DFT results

| compound | space group | system | method | remark | result |
|---|---|---|---|---|---|
| CdTe | F-43m | in uniaxial strain normal to (110), lateral lattice held | RPBE | not checked against measurements; in r2SCAN an instability sets in before the peak | ideal strength in uniaxial strain (first peak of the true stress) 4.75 GPa; engineering tensile strain at the peak stress 18 % |
| cubic boron arsenide | F4̄3m | strained along the (111) plane normal, no lateral cell relaxation | DFT (r2SCAN) | not checked against measurements | ideal strength in uniaxial strain (first peak of the true stress) 27.8 GPa; engineering tensile strain at the peak stress 15 %; ratio of the ideal strength to the longitudinal modulus 0.080 |
| cubic cobalt aluminide | Pm3̄m | strained along the (110) plane normal, no lateral cell relaxation | DFT (r2SCAN) | not checked against measurements; run without spin, though a magnetic state lies lower at the highest stress; in r2SCAN an instability sets in before the peak | ideal strength in uniaxial strain (first peak of the true stress) 39.7 GPa; engineering tensile strain at the peak stress 24 %; ratio of the ideal strength to the longitudinal modulus 0.099 |